Formula  Space group  System  Method  Remark  Smallest-magnitude principal value of the ²⁷Al hyperfine tensor [MHz]  Principal ²⁷Al hyperfine coupling of second-largest magnitude [MHz]  Largest-magnitude principal component of A(²⁷Al) [MHz]
wurtzite aluminum nitride  No. 186  C–Zr defect pair (CN–ZrAl), charge -1, spin 1/2, about Cs symmetry, nucleus: Al with 1 C at 1.91 Å and 3 N at 1.91 to 1.93 Å, 3.29 Å from the atom with the most spin  hybrid DFT (HSE06)  rough, as it's sensitive to the k-mesh; the isotropic part lacks core polarization  24.7  24.8  30.3